compound & symmetry & case & method & remark & ¹⁴N Fermi contact hyperfine constant [MHz] & axial part b of the ¹⁴N hyperfine interaction (A∥ = a_iso + 2b) [MHz] \\
\hline
β-Si3N4 & P63/m & O on N's site next to a vacancy of N, charge -1, spin 1/2, on the N site with 3 Si at a mean 1.73 Å and the N site with 3 Si at a mean 1.74 Å, about Cs symmetry, nucleus: N with 3 Si at 1.72 to 1.78 Å, 3.28 Å from the atom with the most spin, mean of 2 alike & r²SCAN on HSE06 geometries & in a test radical the isotropic part was over 25% off the all-electron value & 7.64 & 1.20 \\